At the transition-state theory on PBEsol with r²SCAN+rVV10's prefactor level, an isolated Ir adatom at the B-type step (triangular microfacet) on Cu(111) (remark: the same calculation in r2SCAN+rVV10 missed its lab check on barriers; the adatom is metastable, as it's lower once it enters or rearranges the surface) shows an adatom jump rate per path on the terrace at 25 °C of 1.6e+10 s⁻¹ and an adatom jump rate per path on the terrace at 100 °C of 4.1e+10 s⁻¹.

According to r2SCAN meta-GGA, TiN (Fm-3m) (under a constant hydrostatic tension of 2 GPa, in tension along [111], other stresses relaxed, stress and strain counted from the hydrostatic state) (remark: past the first instability in r2SCAN) has a transverse strain ε_[1-10] under an applied tensile strain of 30% of -3.5 %, a transverse strain ε_[1-10] under an applied tensile strain of 32.5% of -3.5 %, a transverse strain ε_[1-10] under an applied tensile strain of 35% of -3.5 %, a transverse strain ε_[1-10] under an applied tensile strain of 37.5% of -3.5 %, a transverse strain ε_[1-10] under an applied tensile strain of 40% of -3.6 % and a transverse strain ε_[1-10] under an applied tensile strain of 42.5% of -3.6 %.

At the r²SCAN+rVV10 level, the reaction Ru(tmm)(CO)3 → Ru(tmm)(CO)2* + CO (Ru(tmm)(CO)3 = tricarbonyl(trimethylenemethane)ruthenium) at a full inhibitor layer of trimethoxy(propyl)silane (bound by Si(nPr)(OMe)3 + H* → SiC5H13O2* + CH4O; 2.5 per nm²), less one molecule per cell, on amorphous HfO2 with 6.7 OH per nm² (1.19 nm² cell) (remark: one patch of a glass that a learned potential made) shows a Ru–O distance between the reacting atoms in the transition state of 2.60 angstrom and a Ru–C distance between the reacting atoms in the transition state of 3.45 angstrom.

At the r²SCAN-D4//ωB97X-D3(BJ) level, the gas-phase dissociation Zn(acac)2 → Zn(acac) + acac (acac: acetylacetonato) (remark: not checked against measurements) shows a bond dissociation energy (BDE) at 0 K of 4.20 eV.

At the a collision-limit estimate on PBE0-D3(BJ) level, the gas-phase reaction SnMe3(acac) → SnMe2(acac) + Me (acac: acetylacetonato) (remark: not checked against measurements) shows a log10 k∞ (s⁻¹), upper bound, 200 °C of -11.2, a log10 k∞ (s⁻¹), upper bound, 300 °C of -6.0 and a log10 k∞ (s⁻¹), upper bound, 400 °C of -2.4.

According to r²SCAN+rVV10, butanal adsorbed on β-Si3N4(0001) with 6.0 NH2 and 6.0 NH per nm² (molecular adsorption, coverage 0.67 nm⁻²) (remark: at best metastable, as a reacted form is lower in r2SCAN+rVV10) has a slab deformation energy of 0.01 eV, a deformation energy of the adsorbate of 0.02 eV, an interaction energy between the distorted adsorbate and distorted surface of -0.55 eV and a nonlocal dispersion component of E_ads of -0.27 eV.

At the r²SCAN+rVV10//rev-vdW-DF2 level, AlH(CH3)2Cl adsorbed on Al-terminated Al3Ta(110) (remark: the same calculation in rev-vdW-DF2 missed its lab check) shows a formation energy relative to Al(s), CH₄(g), HCl(g) and H₂(g) of -1.35 eV.

According to HSE06 ΔSCF on r²SCAN geometries, the Fᵢ defect in wurtzite gallium(III) nitride (charge +1, atom: Ga with 4 N at 1.88 to 2.44 Å and 1 F at 1.92 Å, 1.9 Å from the defect) (remark: such values missed their lab check, which had only other elements) has a Ga 2p core-level binding energy shift from the defect-free crystal of 0.94 eV.

According to ωB97M-V/C-PCM//B3LYP-D4, Ge–Si bond cleavage in Ge(SiH₃)(OH)₂-SiH₃ (SiGe cluster model) by two HF molecules in aqueous solution (adduct-free direct pathway, 1 M etchant as a preformed complex, 3 added explicit waters) (remark: this method missed its lab check; the change with temperature is unreliable; ωB97M-V's barriers for Ge and SiGe are far above those from measured etch rates) has a log10(k_Eyring/s⁻¹) per bond at 80 °C with 1 mol/L pre-associated etchant of -12.8.

According to r2SCAN meta-GGA, strontium-doped wurtzite Zn₀.₆₇Mg₀.₃₃O (8.33% of cation sites) (zero external stress, single Zn₂₈Mg₁₆Sr₄O₄₈ SQS cell, concerted ferroelectric switching via layered hexagonal geometry) (remark: not checked against measurements) has an activation barrier for ferroelectric switching of 76.2 meV per formula unit, an end-point energy difference of the switching path (final minus initial) at fixed dopant arrangement of 1.4 meV per formula unit and a switched charge density along c divided by two (Ps) of 76.9 μC cm⁻².

At the optB88-vdW//rev-vdW-DF2 level, CHNHCHC(ads) → CCHNHC(ads) + H(ads) on the Ni(111) surface (remark: the same calculation in rev-vdW-DF2 missed its lab check) shows an activation energy (Ea) relative to the adsorbed reactant state of 0.55 eV.

At the r2SCAN meta-GGA level, Ge (Fd-3m) with In on 1.56% of the Ge sites (6.8×10²⁰ cm⁻³) (periodic array of neutral dopants, at the undoped r2SCAN lattice, conduction band edge taken at L) (remark: the same calculation in HSE06 missed its lab check) shows a change in conductivity effective mass on including SOC (pristine host, rigid-band model, same hole density) of 14 %.